DFT results

bare Ir(111), C atom (bonded to O and 2 C, and to Ir of the surface; C-O 1.40 Å, C-C 1.49 to 1.51 Å, C-surface Ir 2.18 Å) of intact adsorbed acetylacetone (enol), coverage 0.98 per nm² by r2SCAN ΔSCF on r2SCAN+rVV10 geometries (remark: not checked against measurements) => core-level C 1s binding-energy shift (relative to C bonded to O and 2 C in gaseous Hacac, 1.25, 1.43 and 1.50 Å from its heavy neighbours, after adding the adsorbate-free surface's work function) -2.19 eV, initial-state part of the C 1s shift (relative to C bonded to O and 2 C in gaseous Hacac, 1.25, 1.43 and 1.50 Å from its heavy neighbours, after adding the adsorbate-free surface's work function) 1.06 eV, final-state (screening) part of the C 1s shift (relative to C bonded to O and 2 C in gaseous Hacac, 1.25, 1.43 and 1.50 Å from its heavy neighbours, after adding the adsorbate-free surface's work function) -3.25 eV